| crystal | symmetry | case | theory | remark | result |
|---|---|---|---|---|---|
| 3C-SiC | F4̄3m, No. 216 | Pt_Si defect, M_tot = 1 μ_B at q = +1, M_tot = 2 μ_B at q = 0 | DD-r2SCAN | the spin is unsure | mass-weighted displacement ΔQ between the charge states (+1/0) 0.74 amu^½ Å; largest displacement of an atom between the charge states (+1/0) 0.06 Å |
| Si | - | Bi_Si–Te_Si center, M_tot = 0 μ_B at q = +1, M_tot = 1 μ_B at q = 0 | r²SCAN | it has rearranged away from the named sites; depends on the cell's size | mass-weighted displacement ΔQ between the charge states (+1/0) 0.73 amu^½ Å; largest displacement of an atom between the charge states (+1/0) 0.05 Å |
| cubic BAs | F4̄3m, No. 216 | Sb_B defect, M_tot = 0 μ_B at q = +2, M_tot = 1 μ_B at q = +1 | HISS | - | mass-weighted displacement ΔQ between the charge states (+2/+1) 0.80 amu^½ Å; largest displacement of an atom between the charge states (+2/+1) 0.04 Å |
| Si_Hf near the o-Hf₀.₅Zr₀.₅O₂(100)/a-SiO₂ interface | - | 0.1 Å from interface 1 in a-SiO₂, coordinated by 6 O | HSE | one site in one model; includes a wider rearrangement of the stack; not converged with the cell's size; this method missed its lab check; includes rebonding | mass-weighted displacement ΔQ between the charge states (0/-2) 15.0 amu^½ Å |
| interstitial oxygen near the interface of amorphous Al₂O₃ on (2̄01) β-Ga₂O₃ | - | 3.1 Å deep in the a-Al₂O₃ layer measured from interface 1, with bonds to 2 Al and 1 O when charged +2, and to 3 Al when charged -2 | HSE | one site in one model; its depth differs with its charge; this method missed its lab check; includes rebonding | mass-weighted displacement ΔQ between the charge states (+2/+1) 8.7 amu^½ Å |
| monoclinic HfO2 | P21/c | Ba on Hf's site next to interstitial H, net spin 1 μB at charge -2 and 0 μB at charge -3 | DD-r2SCAN | one charge is never the lowest (negative U) | mass-weighted displacement ΔQ between the charge states (-2/-3) 4.18 amu^½ Å; largest displacement of an atom between the charge states (-2/-3) 0.35 Å |
| GaN | - | O_N–V_N center, M_tot = 1 μ_B at q = +1, M_tot = 0 μ_B at q = 0 | HSE | - | mass-weighted displacement ΔQ between the charge states (+1/0) 2.80 amu^½ Å; largest displacement of an atom between the charge states (+1/0) 0.15 Å |
| rutile GeO2 | P42/mnm | Ag on Ge's site, net spin 2 μB at charge -1 and 1 μB at charge -2 | DD-r2SCAN | - | mass-weighted displacement ΔQ between the charge states (-1/-2) 1.24 amu^½ Å; largest displacement of an atom between the charge states (-1/-2) 0.13 Å |